Calculated properties

## ScGa3Al2N6 [Cm], neutral N vacancy (site 1 of 6), 36-atom cell
r2SCAN+rVV10 results
remark: doubtful: the moment doesn't fit the electron count, so bands are partly filled on this k-mesh
net spin magnetic moment per cell: 0.704 Bohr magnetons
maximum local spin moment: 0.107 Bohr magnetons